Calculated properties

When WMn<sub>5</sub> [No. 216] is calculated with DFT-r2SCAN, the mean net atomic charge of W from Bader analysis is -0.02 e and the mean net atomic charge of Mn from Bader analysis is 0.00 e.
We ran r²SCAN+U+rVV10 on Mn(SO<sub>4</sub>)<sub>2</sub>·2H<sub>2</sub>O [No. 2] and found that its mean net atomic charge of Mn from Bader analysis is 2.10 e, its mean net atomic charge of H from Bader analysis is 0.67 e, its mean net atomic charge of S from Bader analysis is 4.06 e and its mean net atomic charge of O from Bader analysis is -1.29 e.
When potassium hexaiodotellurate(IV) (K<sub>2</sub>TeI<sub>6</sub>) [No. 14] is calculated with r²SCAN+rVV10, the mean net atomic charge of K from Bader analysis is 0.84 e, the mean net atomic charge of Te from Bader analysis is 0.90 e and the mean net atomic charge of I from Bader analysis is -0.43 e.
When Sr2ZnN2 [I4/mmm] is calculated with DFT-r2SCAN, the mean net atomic charge of Sr from Bader analysis is 1.46 e, the mean net atomic charge of Zn from Bader analysis is 0.52 e and the mean net atomic charge of N from Bader analysis is -1.72 e.
When In<sub>2</sub>GaF<sub>5</sub> [No. 15] is calculated with r²SCAN+rVV10, the mean net atomic charge of In from Bader analysis is 0.89 e, the mean net atomic charge of Ga from Bader analysis is 2.19 e and the mean net atomic charge of F from Bader analysis is -0.79 e.
We ran DFT-r2SCAN on CsNdNb2O7 [Pmc21] and found that its mean net atomic charge of Cs from Bader analysis is 0.90 e, its mean net atomic charge of Nd from Bader analysis is 2.23 e, its mean net atomic charge of Nb from Bader analysis is 2.82 e and its mean net atomic charge of O from Bader analysis is -1.25 e.
When Ti<sub>2</sub>Cu<sub>3</sub> [No. 139] is calculated with DFT-r2SCAN, the mean net atomic charge of Ti from Bader analysis is 1.28 e and the mean net atomic charge of Cu from Bader analysis is -0.85 e.
We ran DFT-r2SCAN on B20 TcSi and found that its mean net atomic charge of Tc from Bader analysis is -0.30 e and its mean net atomic charge of Si from Bader analysis is 0.30 e.
We ran r²SCAN+U on GaAl<sub>2</sub>VO<sub>6</sub> [No. 146] and found that its mean net atomic charge of Ga from Bader analysis is 2.00 e, its mean net atomic charge of Al from Bader analysis is 2.59 e, its mean net atomic charge of V from Bader analysis is 1.95 e and its mean net atomic charge of O from Bader analysis is -1.52 e.
We ran DFT-r2SCAN on Pt3ZnB [C2/m] and found that its mean net atomic charge of Pt from Bader analysis is -0.37 e, its mean net atomic charge of Zn from Bader analysis is 0.64 e and its mean net atomic charge of B from Bader analysis is 0.48 e.
We ran DFT-r2SCAN on Ba<sub>2</sub>Ir<sub>4</sub>GaGe<sub>4</sub> [No. 63] and found that its mean net atomic charge of Ba from Bader analysis is 1.28 e, its mean net atomic charge of Ir from Bader analysis is -1.00 e, its mean net atomic charge of Ga from Bader analysis is 0.46 e and its mean net atomic charge of Ge from Bader analysis is 0.24 e.
When CrNiAl<sub>12</sub> [No. 38] is calculated with DFT-r2SCAN, the mean net atomic charge of Cr from Bader analysis is -2.67 e, the mean net atomic charge of Ni from Bader analysis is -3.72 e and the mean net atomic charge of Al from Bader analysis is 0.53 e.
When CsK<sub>2</sub>MnBr<sub>5</sub> [No. 140] is calculated with r²SCAN+U+rVV10, the mean net atomic charge of Cs from Bader analysis is 0.85 e, the mean net atomic charge of K from Bader analysis is 0.85 e, the mean net atomic charge of Mn from Bader analysis is 1.29 e and the mean net atomic charge of Br from Bader analysis is -0.77 e.
When Mn<sub>3</sub>NiPt<sub>12</sub> [No. 123] is calculated with DFT-r2SCAN, the mean net atomic charge of Mn from Bader analysis is 1.13 e, the mean net atomic charge of Ni from Bader analysis is 0.54 e and the mean net atomic charge of Pt from Bader analysis is -0.33 e.
We ran DFT-r2SCAN on SrCaCuGe<sub>3</sub> [No. 69] and found that its mean net atomic charge of Sr from Bader analysis is 1.38 e, its mean net atomic charge of Ca from Bader analysis is 1.42 e, its mean net atomic charge of Cu from Bader analysis is -0.38 e and its mean net atomic charge of Ge from Bader analysis is -0.81 e.
We ran DFT-r2SCAN on Y<sub>2</sub>ScRhPd<sub>2</sub>Sn<sub>3</sub> [No. 38] and found that its mean net atomic charge of Y from Bader analysis is 1.68 e, its mean net atomic charge of Sc from Bader analysis is 1.60 e, its mean net atomic charge of Rh from Bader analysis is -1.21 e, its mean net atomic charge of Pd from Bader analysis is -1.45 e and its mean net atomic charge of Sn from Bader analysis is -0.28 e.
We ran r²SCAN+U on Mn<sub>3</sub>WO<sub>6</sub> [No. 146] and found that its mean net atomic charge of Mn from Bader analysis is 1.56 e, its mean net atomic charge of W from Bader analysis is 3.16 e and its mean net atomic charge of O from Bader analysis is -1.31 e.
We ran DFT-r2SCAN on Ba2Pd2Sn [Immm] and found that its mean net atomic charge of Ba from Bader analysis is 1.18 e, its mean net atomic charge of Pd from Bader analysis is -0.89 e and its mean net atomic charge of Sn from Bader analysis is -0.57 e.
When Cs<sub>2</sub>NaRhH<sub>6</sub> [No. 164] is calculated with DFT-r2SCAN, the mean net atomic charge of Cs from Bader analysis is 0.80 e, the mean net atomic charge of Na from Bader analysis is 0.82 e, the mean net atomic charge of Rh from Bader analysis is 0.14 e and the mean net atomic charge of H from Bader analysis is -0.43 e.
When Cs<sub>2</sub>HgCdBr<sub>6</sub> [No. 14] is calculated with r²SCAN+rVV10, the mean net atomic charge of Cs from Bader analysis is 0.87 e, the mean net atomic charge of Hg from Bader analysis is 0.79 e, the mean net atomic charge of Cd from Bader analysis is 1.08 e and the mean net atomic charge of Br from Bader analysis is -0.60 e.
We ran r²SCAN+rVV10 on C<sub>12</sub>H<sub>16</sub>CdN<sub>2</sub>O<sub>10</sub> [No. 2] and found that its mean net atomic charge of N from Bader analysis is -1.35 e, its mean net atomic charge of H from Bader analysis is 0.45 e, its mean net atomic charge of Cd from Bader analysis is 1.38 e, its mean net atomic charge of C from Bader analysis is 0.57 e and its mean net atomic charge of O from Bader analysis is -1.26 e.
We ran DFT-r2SCAN on Li<sub>4</sub>AmSb<sub>2</sub> [No. 166] and found that its mean net atomic charge of Li from Bader analysis is 0.86 e, its mean net atomic charge of Am from Bader analysis is 1.19 e and its mean net atomic charge of Sb from Bader analysis is -2.31 e.
When SrPt<sub>4</sub>Si<sub>4</sub> [No. 87] is calculated with DFT-r2SCAN, the mean net atomic charge of Sr from Bader analysis is 1.49 e, the mean net atomic charge of Pt from Bader analysis is -1.58 e and the mean net atomic charge of Si from Bader analysis is 1.21 e.
We ran r²SCAN+rVV10 on cubic Tl5AsBr8 [F-43m, #216] and found that its mean net atomic charge of Tl from Bader analysis is 0.67 e, its mean net atomic charge of As from Bader analysis is 1.02 e and its mean net atomic charge of Br from Bader analysis is -0.55 e.
When Y<sub>4</sub>RhAu<sub>3</sub> [No. 123] is calculated with DFT-r2SCAN, the mean net atomic charge of Y from Bader analysis is 1.70 e, the mean net atomic charge of Rh from Bader analysis is -1.75 e and the mean net atomic charge of Au from Bader analysis is -1.69 e.
When La5YAl6 [Immm] is calculated with DFT-r2SCAN, the mean net atomic charge of La from Bader analysis is 1.08 e, the mean net atomic charge of Y from Bader analysis is 1.40 e and the mean net atomic charge of Al from Bader analysis is -1.13 e.
When Ba<sub>6</sub>NSe<sub>2</sub>I<sub>3</sub> [No. 12] is calculated with r²SCAN+rVV10, the mean net atomic charge of Ba from Bader analysis is 1.27 e, the mean net atomic charge of N from Bader analysis is -1.93 e, the mean net atomic charge of Se from Bader analysis is -1.52 e and the mean net atomic charge of I from Bader analysis is -0.87 e.
We ran DFT-r2SCAN on Mg<sub>2</sub>RuH<sub>6</sub> [No. 225] and found that its mean net atomic charge of Mg from Bader analysis is 1.71 e, its mean net atomic charge of Ru from Bader analysis is -0.41 e and its mean net atomic charge of H from Bader analysis is -0.50 e.
We ran DFT-r2SCAN on Pr<sub>2</sub>NiGa<sub>12</sub> [No. 125] and found that its mean net atomic charge of Pr from Bader analysis is 1.43 e, its mean net atomic charge of Ni from Bader analysis is -0.57 e and its mean net atomic charge of Ga from Bader analysis is -0.19 e.
When Li2CuI3 [Cc] is calculated with r²SCAN+rVV10, the mean net atomic charge of Li from Bader analysis is 0.89 e, the mean net atomic charge of Cu from Bader analysis is 0.39 e and the mean net atomic charge of I from Bader analysis is -0.72 e.
We ran r²SCAN+rVV10 on C<sub>32</sub>H<sub>36</sub>FeN<sub>4</sub> [No. 2] and found that its mean net atomic charge of N from Bader analysis is -1.29 e, its mean net atomic charge of H from Bader analysis is 0.01 e, its mean net atomic charge of Fe from Bader analysis is 1.28 e and its mean net atomic charge of C from Bader analysis is 0.10 e.
We ran DFT-r2SCAN on HfVCAs [No. 186] and found that its mean net atomic charge of Hf from Bader analysis is 1.77 e, its mean net atomic charge of V from Bader analysis is 1.35 e, its mean net atomic charge of C from Bader analysis is -1.98 e and its mean net atomic charge of As from Bader analysis is -1.14 e.